Calculated properties

Crystal	Functional	Remark	Result
Pnma SrCaSn(100) on P42/mnm MgF2(101)	r2SCAN+rVV10	-	ideal work of separation 0.57 J m⁻²; d_min (film–substrate) 2.31 Å; interface dipole -0.38 eV
monoclinic Hf2Te (100)/tetragonal Pr2O2Te (103)	r2SCAN+rVV10	this method failed a lab check: work of separation	ideal work of separation 1.30 J m⁻²